DFT results

Formula & Space group & Method & Remark & Net moment [μB/atom] \\
\hline
YH3 & I4/mmm, No. 139 & r2SCAN meta-GGA & - & 0.0 \\
LiLu2S4 & Fd-3m, No. 227 & r2SCAN meta-GGA & - & 0.0 \\
CrSeCl & Pmmn, No. 59 & r2SCAN+rVV10 & the magnetic order is undecided & 1.0 \\
LiTe & Imm2, No. 44 & r2SCAN+rVV10 & - & 0.0 \\